Computed values

KCaI2Br [P1]
functional: MS-PBEl
energy of mixing from KCaBr3 and KCaI3 in the R-3 structure: 6.556 meV/atom